Computed values

crystal & method & remark & base-10 logarithm of the per-site forward rate constant in s⁻¹ at 200 °C and unit coverages & base-10 logarithm of the per-site forward rate constant in s⁻¹ at 300 °C and unit coverages & base-10 logarithm of the per-site forward rate constant in s⁻¹ at 400 °C and unit coverages \\
\hline
reaction ZrCp2Cl2* + AlI2* → ZrCp2Cl* + AlClI2* on Al-terminated D023-ZrAl3(110) & harmonic transition-state theory on RPBE//rev-vdW-DF2 & a lower minimum lies just before the saddle & 6.6 & 7.6 & 8.2 \\